Calculated properties

## gas-phase dissociative ionization e⁻ + MoCp2(OMe)2 → MoCp(OMe)2 + Cp⁺ + 2 e⁻
B2GP-PLYP-D3(BJ)//ωB97X-D3(BJ) results
remark: not checked against measurements
thermochemical threshold energy at 0 K: 10.89 eV

## dissociation of adsorbed Ni(CH$_{3}$CH(CH$_{3}$)NC(CH$_{3}$)NC(CH$_{3}$)CH$_{3}$) into adsorbed Ni and adsorbed CH$_{3}$CH(CH$_{3}$)NC(CH$_{3}$)NC(CH$_{3}$)CH$_{3}$ on Al/Ni-terminated NiAl(110)
rev-vdW-DF2 results
Ni-N distance in the transition state (breaking bond): 2.52 Å
magnitude of the transition state's imaginary frequency (rigid slab): 76 cm-1
net Bader charge on the adsorbate in the transition state: -1.91 e
zero-point correction to the forward barrier: -0.03 eV

## silicon-doped InP (F-43m) with a dopant concentration of 6.1×10²⁰ atoms/cm³ (3.12% of the phosphorus replaced), periodic array of neutral dopants, at the undoped r2SCAN+rVV10 lattice, no spin-orbit coupling
HSE06 on r2SCAN geometries results
remark: not checked against measurements
Fermi level below the valence band edge: 0.163 eV
Fermi level below the conduction band edge: 1.472 eV

## otherwise H-covered 3C-SiC(001)-2×1, band of the C-H stretch of CH bonded to C and Si (2 modes per cell) at the reacting site after the step C2H2(g) → C2H2* (at the two atoms of one dimer (bare Si and bare Si)), 1.5 nm² cell
GGA-PBEsol results
remark: not checked against measurements; the product may have lower forms
infrared intensity (per cell, field normal to the surface): 14 km/mol